Calculations on intermetallic Hf4Nb (No. 164) with PET-OMat-S (machine-learned potential) yield a formation enthalpy of 0.09 eV atom⁻¹. Calculations on SnGeTiSiO8 (Imm2) with RPBE (remark: doubtful: it includes the strain energy of another functional's geometry) yield a formation enthalpy of -1.93 eV atom⁻¹. With r²SCAN+rVV10, we obtain for ordered PtSe1.5Te0.5 (No. 156) (remark: doubtful: it includes the strain energy of another functional's geometry) a formation enthalpy of -0.41 eV atom⁻¹. Calculations on PbCaH4 (Pmn21) with PET-OMat-S (machine-learned potential) yield a formation enthalpy of -0.06 eV atom⁻¹.